First-principles data

Calculations on CsRb3Co2O4 (space group Amm2, orthorhombic) with HSE06 hybrid DFT (remark: doubtful) yield a hole effective mass (harmonic mean over directions) of 1.354 m₀.
With HSE06 hybrid DFT, we obtain for SnSTe (space group I212121, orthorhombic) (-2% strain applied along the [100] axis) a lattice parameter a of 5.981 Å, a lattice parameter b of 6.669 Å, a unit-cell parameter c of 10.68 Å, a crystal density of 4.342 g/cm^3, a mean nearest-neighbour distance of 2.530 Å and a shortest Te nearest-neighbour distance of 2.743 Å.